Computed values

r2SCAN meta-GGA run on TlBi2O4Br (P4/mmm, #123) finished: mean atoms-in-molecules (AIM) basin volume for Tl = 15.2 Å^3, mean atoms-in-molecules (AIM) basin volume for Bi = 20.4 Å^3, mean atoms-in-molecules (AIM) basin volume for Br = 33.1 Å^3, mean atoms-in-molecules (AIM) basin volume for O = 12.8 Å^3
r2SCAN meta-GGA run on Y4Rh3Ge (Pmm2) finished: mean atoms-in-molecules (AIM) basin volume for Y = 16.0 Å^3, mean atoms-in-molecules (AIM) basin volume for Rh = 27.6 Å^3, mean atoms-in-molecules (AIM) basin volume for Ge = 26.4 Å^3
r2SCAN+rVV10 run on CaPaCl6 (C2/m, #12) finished: mean atoms-in-molecules (AIM) basin volume for Ca = 13.3 Å^3, mean atoms-in-molecules (AIM) basin volume for Pa = 19.6 Å^3, mean atoms-in-molecules (AIM) basin volume for Cl = 33.6 Å^3
r2SCAN meta-GGA run on ordered YGa0.5Al0.5 (P2_1/m, #11) finished: mean atoms-in-molecules (AIM) basin volume for Y = 18.5 Å^3, mean atoms-in-molecules (AIM) basin volume for Ga = 33.6 Å^3, mean atoms-in-molecules (AIM) basin volume for Al = 28.2 Å^3
r2SCAN+rVV10 run on Rb3Tl3CaBr8 (R-3m, #166) finished: mean atoms-in-molecules (AIM) basin volume for Rb = 28.9 Å^3, mean atoms-in-molecules (AIM) basin volume for Tl = 33.6 Å^3, mean atoms-in-molecules (AIM) basin volume for Ca = 13.9 Å^3, mean atoms-in-molecules (AIM) basin volume for Br = 42.5 Å^3
r2SCAN meta-GGA run on Y6Rh2Sn (Immm, #71) finished: mean atoms-in-molecules (AIM) basin volume for Y = 21.3 Å^3, mean atoms-in-molecules (AIM) basin volume for Rh = 32.2 Å^3, mean atoms-in-molecules (AIM) basin volume for Sn = 45.3 Å^3
r2SCAN+rVV10 run on RbNa2GaP2 (Ibam, #72) finished: mean atoms-in-molecules (AIM) basin volume for Rb = 30.1 Å^3, mean atoms-in-molecules (AIM) basin volume for Na = 11.0 Å^3, mean atoms-in-molecules (AIM) basin volume for Ga = 15.5 Å^3, mean atoms-in-molecules (AIM) basin volume for P = 43.0 Å^3
r2SCAN meta-GGA run on ScFeCoP2 (I-4m2) finished: mean atoms-in-molecules (AIM) basin volume for Sc = 10.2 Å^3, mean atoms-in-molecules (AIM) basin volume for Fe = 10.8 Å^3, mean atoms-in-molecules (AIM) basin volume for Co = 10.9 Å^3, mean atoms-in-molecules (AIM) basin volume for P = 15.3 Å^3